{"formula": "Al5PAs4", "sg": "R3m, no. 160", "xc": "DFT-PBE", "elastic stiffness c13 [GPa]": 34.62, "elastic stiffness c33 [GPa]": 140.8, "elastic stiffness c44 [GPa]": 36.41, "Voigt-Reuss-Hill Poisson ratio ν_VRH": 0.254, "empirically estimated Vickers hardness [GPa]": 6.219, "polycrystalline P-wave velocity [km/s]": 6.094}
{"formula": "CsKMnH6", "sg": "F-43m, no. 216", "xc": "DFT-PBEsol", "maximum spin magnetic moment on a single atom [Bohr magnetons]": 3.062}
{"formula": "CoAl", "sg": "P4/mmm", "case": "Zn substituting for Al, under -0.5% of biaxial strain in the (001) plane, 1 in 16", "xc": "DFT-PBE", "cell parameter a [Å]": 2.837, "lattice parameter c [Å]": 2.865, "doped-site bond distance d_avg, averaged over the 8 nearest neighbours [Å]": 2.483, "ΔV_atom/V_atom [%]": 0.019}
{"formula": "Ca2ZrTiO6", "sg": "I4/m, no. 87", "xc": "rigid-ion Morse (force field)", "average volume per atom [Å³ per atom]": 12.3}
{"formula": "CdSiN2", "sg": "R3m, no. 160", "case": "neutral Si interstitial (Si_i), supercell size: 28 atoms", "xc": "DFT-PBE", "greatest distance moved by any host atom [Å]": 0.937}
{"formula": "Zn2SSe", "sg": "R3m, no. 160", "case": "neutral Zn vacancy defect (Vac_Zn) (next to 1 S and 3 Se), supercell size: 28 atoms, reference: pure elements", "xc": "DFT-PBE", "remark": "doubtful: it includes the strain energy of another functional's geometry", "ΔEf [eV]": 3.11}
{"formula": "(100) In3PAsSb surface", "sg": "Imm2, no. 44", "case": "thickness t = 4.4 Å", "xc": "DFT (r2SCAN)", "E_surf [J/m2]": 0.45}
{"formula": "(100) IrCoGeSi surface", "sg": "P21, no. 4", "case": "thickness t = 9.4 Å", "xc": "DFT (r2SCAN)", "E_vac − EF [eV]": 4.64}
{"formula": "(11-20) MnFe3 surface", "sg": "R-3m, no. 166", "case": "thickness t = 4.8 Å", "xc": "DFT-PBEsol", "remark": "doubtful", "calculated bandgap [eV]": 0.00}
{"formula": "NbWGe2Si2", "sg": "Cm, no. 8", "xc": "DFT-PBEsol", "calculated bandgap [eV]": 0.00}
{"formula": "In6GaSb", "sg": "P-6m2, no. 187", "xc": "DFT (r2SCAN)", "average DOS within approximately ±0.4 eV of the Fermi level [states/eV per atom]": 0.478}
{"formula": "Mg5AlIn", "sg": "C2/m, no. 12", "xc": "DFT (LDA)", "remark": "doubtful: it includes the strain energy of another functional's geometry", "alloy formation enthalpy from the C2/m parent compounds Mg5In2 and Mg5Al2 [meV per atom]": -0.910}